First-principles data

Calculations on a T-phase (P42/nmc) Hf<sub>0.5</sub>Zr<sub>0.5</sub>O<sub>2</sub> (112) film with 8 layers of metal ions and vacuum on both sides (indexed on a 3.6 × 3.6 × 5.2 Å cell, Hf and Zr in alternate planes, at -1.5% biaxial strain, bare) with r2SCAN+rVV10 (remark: not checked against measurements) yield an average cation Bader charge in cation layer 1 from the surface (averaged over both surfaces) of 2.60 e, an average cation Bader charge in cation layer 2 from the surface (averaged over both surfaces) of 2.64 e, an average cation Bader charge in cation layer 3 from the surface (averaged over both surfaces) of 2.68 e and an average cation Bader charge in cation layer 4 from the surface (averaged over both surfaces) of 2.67 e.

With r2SCAN+rVV10, we obtain for an unsupported 5-cation-layer ZrO<sub>2</sub> (111) slab cleaved from the cubic Fm-3m phase (with 1 HF taken up on each face per 45 Å² cell) (remark: not checked against measurements; the film left that phase as it relaxed, and what it became depends on the search) an average cation Bader charge in cation layer 1 from the surface (averaged over both surfaces) of 2.68 e, an average cation Bader charge in cation layer 2 from the surface (averaged over both surfaces) of 2.69 e and an average cation Bader charge in cation layer 3 from the surface (averaged over both surfaces) of 2.69 e.

Calculations on an unsupported (-201) thin film of β-phase (C2/m) Ga<sub>2</sub>O<sub>3</sub> with a thickness of 6 cation layers (indexed on a 12.2 × 3.0 × 5.8 Å cell, 2×1 cell, with 1 × (O replaced by 2 Cl) on each face per 45 Å² cell) with r2SCAN+rVV10 (remark: not checked against measurements) yield an average cation Bader charge in cation layer 1 from the surface (averaged over both surfaces) of 1.92 e, an average cation Bader charge in cation layer 2 from the surface (averaged over both surfaces) of 1.93 e and an average cation Bader charge in cation layer 3 from the surface (averaged over both surfaces) of 1.95 e.

Calculations on an unsupported (110) slab of rutile GeO<sub>2</sub> (space group P42/mnm) containing 4 cation layers (2×1 cell, with 1 × (O replaced by 2 Cl) on each face per 36 Å² cell) with r2SCAN+rVV10 (remark: not checked against measurements) yield an average cation Bader charge in cation layer 1 from the surface (averaged over both surfaces) of 2.48 e and an average cation Bader charge in cation layer 2 from the surface (averaged over both surfaces) of 2.59 e.